DFT results

r2SCAN gives the Cu_Rh-O_i pair in Rh (rhodium) in Fm-3m, No. 225 (3.17 Å pair in a 108-site cell, 2 host atoms common to both first shells, O–Rh coordination number 4) (remark: not checked against measurements) a binding energy Eb (positive values indicate an attractive interaction) of 0.041 eV.
ωB97M-V with measured sublimation enthalpies gives the reaction Ru(PhEt)(chd)(g) + 1/2 O2(g) → Ru(s) + PhEt(g) + C6H6(g) + H2O(g) (PhEt: ethylbenzene, chd: 1,3-cyclohexadiene) (remark: this method missed its lab check) a ΔHr at 298 K of -3.84 eV.
LDA + Kubo-Greenwood on PBEsol geometries gives randomly placed Mg atoms on Cu sites in Cu in Fm-3m (25.0 per 100 lattice sites, atoms at rest, averaged over directions) (remark: the lattice partly rebuilt itself on relaxing; a cell changed shape, which a film might not allow) an electrical resistivity in the T → 0 limit of 10.6 micro-ohm cm and a concentration-normalised residual resistivity of the defects of 0.42 μΩ cm per % of sites.
RPBE//r2SCAN+rVV10 predicts that the removal of one surface atom as GeCl(g) on partially Cl-substituted Ge(110):H (one H per top Ge atom, 4.4 H nm⁻² exchanged for Cl) (cell area 1.36 nm²) (remark: not checked against measurements; an upper bound) has an E_rem, lowest value among the sites found, any ligands sourced from the surface of 2.79 eV.